First-principles data

compound; space group; system; method; result
KO3; I4/mcm; (211) surface, ending in O over 2 K; DFT (r2SCAN); displacement of surface oxygen atoms away from the middle of the slab 0.08 angstrom
CoInTiS3; P21/m; (10-1) surface, ending in In over S; DFT (r2SCAN); displacement of surface indium atoms away from the middle of the slab -0.15 angstrom
CdS; P63mc; (10-10) surface, ending in half a plane of Cd2S2 over CdS; r2SCAN+rVV10; "displacement of surface cadmium atoms away from the middle of the slab -0.59 angstrom; displacement of surface sulfur atoms away from the middle of the slab 0.17 angstrom"
WO3; Pm-3m; (100) surface, ending in half a plane of O over WO2; DFT (r2SCAN); displacement of surface oxygen atoms away from the middle of the slab 0.29 angstrom
Sc2RuIn; P4/mmm; (101) surface, ending in half a plane of In over Sc; DFT (r2SCAN); displacement of surface indium atoms away from the middle of the slab -0.05 angstrom
double perovskite IrLa2MgO6(010) surface; -; terminated by half a plane of O over half a plane of O, La, O, MgIr, O, La and 2 O; DFT (r2SCAN); displacement of surface oxygen atoms away from the middle of the slab -0.17 angstrom
MnSb3Zr5(10-10) surface; P-62m; terminated by Sb over Sb and 2 Zr; DFT (r2SCAN); displacement of surface antimony atoms away from the middle of the slab 0.10 angstrom
Mg2PdGa2; C2/m; (001) surface, ending in MgGa over MgPd; DFT (r2SCAN); "displacement of surface magnesium atoms away from the middle of the slab -0.14 angstrom; displacement of surface gallium atoms away from the middle of the slab -0.07 angstrom"
As2Pd2Sr(103) surface; I4/mmm; terminated by Pd over As; DFT (r2SCAN); displacement of surface palladium atoms away from the middle of the slab -0.42 angstrom
Hf2Ni3Si4(010) surface; Cmce; terminated by Ni over Si; DFT (r2SCAN); displacement of surface nickel atoms away from the middle of the slab -0.20 angstrom
Al2N2O3SiSr(011) surface; P212121; terminated by O over SrO; DFT (r2SCAN); displacement of surface oxygen atoms away from the middle of the slab -0.06 angstrom
chalcopyrite AgAlS2; I-42d; (102) surface, ending in S over Ag2Al2S2; DFT (r2SCAN); displacement of surface sulfur atoms away from the middle of the slab 0.35 angstrom
F6RbSb(11-20) surface; R-3; terminated by F over F and F; DFT (r2SCAN); displacement of surface fluorine atoms away from the middle of the slab 0.01 angstrom
LaSb2(110) surface; Cmce; terminated by LaSb (out of LaSb2) over Sb (out of LaSb2) and LaSb2; r2SCAN+rVV10; "displacement of surface lanthanum atoms away from the middle of the slab -0.25 angstrom; displacement of surface antimony atoms away from the middle of the slab -0.13 angstrom"
BaO6W2(001) surface; C2/m; terminated by half a plane of Ba over 3 O; r2SCAN+U; displacement of surface barium atoms away from the middle of the slab -0.45 angstrom
AuBa2CoN(001) surface; P4/mmm; terminated by half a plane of CoAu over Ba2N; DFT (r2SCAN); "displacement of surface cobalt atoms away from the middle of the slab -0.09 angstrom; displacement of surface gold atoms away from the middle of the slab 0.17 angstrom"
Ti4C3O; R-3m; (0001) surface, ending in half a plane of O over Ti; DFT (r2SCAN); displacement of surface oxygen atoms away from the middle of the slab -0.27 angstrom
C3H6KO7P(101) surface; P212121; terminated by H (out of KH) over H (out of HC), HO2 (out of KHO3), KO (out of KHO3), O, C (out of HC), P, C, H, K (out of KH) and H; r2SCAN+rVV10; displacement of surface hydrogen atoms away from the middle of the slab 0.06 angstrom
Al2CaPt2(103) surface; I4/mmm; terminated by Al over Pt; DFT (r2SCAN); displacement of surface aluminum atoms away from the middle of the slab -0.13 angstrom
Ge7Ir3(100) surface; Im-3m; terminated by half a plane of Ge over IrGe4; DFT (r2SCAN); displacement of surface germanium atoms away from the middle of the slab 0.24 angstrom
NiRhP; P4/nmm; (001) surface, ending in Rh over P; DFT (r2SCAN); displacement of surface rhodium atoms away from the middle of the slab -0.14 angstrom
Ga2GeMn2(201) surface; C2/m; terminated by Ga over Mn; DFT (r2SCAN); displacement of surface gallium atoms away from the middle of the slab -0.22 angstrom
MgAlSi; Pnma; (001) surface, ending in Mg over Si; DFT (r2SCAN); displacement of surface magnesium atoms away from the middle of the slab -0.20 angstrom
LaPd2Si2; I4/mmm; (101) surface, ending in half a plane of La over Pd; DFT (r2SCAN); displacement of surface lanthanum atoms away from the middle of the slab -0.23 angstrom
GaLaO5Ti(11-2) surface; C2/c; terminated by O over O and O; DFT (r2SCAN); displacement of surface oxygen atoms away from the middle of the slab -0.09 angstrom
Ca3PtZn3(001) surface; C2/m; terminated by Zn over CaPt; DFT (r2SCAN); displacement of surface zinc atoms away from the middle of the slab -0.20 angstrom
Al3C3Y(10-10) surface; P63/mmc; terminated by Al2C (out of Al3C3) over AlC2 (out of Al3C3) and 2 Y; DFT (r2SCAN); "displacement of surface aluminum atoms away from the middle of the slab -0.31 angstrom; displacement of surface carbon atoms away from the middle of the slab -0.14 angstrom"
SrCu4SbP2; P4/mmm; (102) surface, ending in Cu over P; DFT (r2SCAN); displacement of surface copper atoms away from the middle of the slab -2.21 angstrom
Y5ZrN6; C2/m; (010) surface, ending in Y2N2 over YZrN2; DFT (r2SCAN); "displacement of surface nitrogen atoms away from the middle of the slab -0.21 angstrom; displacement of surface yttrium atoms away from the middle of the slab -0.06 angstrom"
GePt3(001) surface; C2/m; terminated by half a plane of Pt over Ge; DFT (r2SCAN); displacement of surface platinum atoms away from the middle of the slab -0.38 angstrom
CrF7Pb2(011) surface; P21/c; terminated by F over F, F, Cr, F, Pb and F; r2SCAN+U; displacement of surface fluorine atoms away from the middle of the slab -0.32 angstrom
CaV2O6; C2/m; (111) surface, ending in O over O and O; DFT (r2SCAN); displacement of surface oxygen atoms away from the middle of the slab -0.03 angstrom